Q: What does r2SCAN give for F₅PbPd (C2/c, No. 15)?
A: The electron effective mass m* is 1.30 mₑ.

Q: What does r2SCAN+rVV10 give for BaZn (R3̄m, No. 166)?
A: The 5p orbital population per Ba atom (occupied states) is 6.0, the normalized first moment of the occupied Ba 5p projected density of states about EF is -14.47 eV, the 3d orbital population per Zn atom (occupied states) is 10 and the normalized first moment of the occupied Zn 3d projected density of states about EF is -7.42 eV.

Q: What does r2SCAN+rVV10 give for AlSbSe₃ (Cmc2₁, No. 36)?
A: The formation energy relative to the convex hull is 32 meV atom⁻¹, the cohesive energy (E_coh) is 3.54 eV atom⁻¹, the mass density is 4.65 g/cm³ and the E_form (SOC) is -0.604 eV atom⁻¹.

Task: estimate the r2SCAN result for CuNi₂Y (R3̄m, No. 166).
Answer: B/G 2.66, longitudinal sound velocity 5.12 km/s, transverse sound velocity 2.56 km/s, average sound velocity 2.87 km/s, TD 351 K and minimum lattice contribution to the thermal conductivity 0.96 W/m·K

Task: estimate the r2SCAN+rVV10 result for FrNpSe₂ (P6₃/mmc, No. 194).
Answer: dNN(Np–Se) 2.97 Å and dNN(Fr–Se) 3.66 Å

Task: estimate the r2SCAN+rVV10 result for Ba2Ni2Si (R-3m).
Answer: interband ε2 at 0.5 eV 49, interband ε2 at 0.75 eV 22, interband ε2 at 1 eV 14, interband ε2 at 1.25 eV 14, interband ε2 at 1.5 eV 14 and interband ε2 at 2 eV 12

Q: What does r2SCAN give for AuIrZr₂ (Amm2, No. 38)?
A: The B0 is 165 GPa.

Q: What does r2SCAN give for LiVO2(TeO3) (P212121)?
A: The mh* along c is 3.1 mₑ, the hole effective mass along a is 3.6 mₑ and the hole effective mass along [010] is 5.8 mₑ.

Task: estimate the r2SCAN result for FeIrNiW (I4̄m2, No. 119).
Answer: DOS at EF with SOC 0.48 per eV per atom and cohesive energy including spin-orbit coupling 5.93 eV atom⁻¹

Task: estimate the r2SCAN result for GaHfPd₄Zn₂ (P4/mmm, No. 123).
Answer: CIELAB lightness L* 70, color coordinate a* 3, color parameter b* -5 and CIELAB chroma 6

Task: estimate the r2SCAN+rVV10 result for KGaSb (Pmmn).
Answer: density of states at the Fermi level 0.19 per eV per atom

Task: estimate the r2SCAN result for AgCuGeHgS₄ (I4̄, No. 82).
Answer: elastic tensor component C11 89.3 GPa, elastic tensor component C12 61.5 GPa, elastic tensor component C13 59.2 GPa, elastic tensor component C33 81.2 GPa, elastic tensor component C44 28.7 GPa and elastic tensor component C66 32.3 GPa

Task: estimate the HSE06 result for B₂CuF₈Tl (R3̄, No. 148).
Answer: calculated bandgap 3.75 eV

Q: What does r2SCAN give for Ge₂Li₇ (Cmmm, No. 65)?
A: The minimum Li–Li interatomic distance is 2.53 Å and the dNN(Li–Ge) is 2.65 Å.

Q: What does r2SCAN give for Y2Ga9Al (P4/mmm)?
A: The CIELAB lightness L* is 91, the color coordinate a* is 0.00, the color parameter b* is 0.00 and the CIELAB chroma is 0.00.

Task: estimate the r2SCAN+rVV10 result for AcBrGeMg (R3̄m, No. 166).
Answer: calculated lowest direct bandgap including spin-orbit interaction 1.30 eV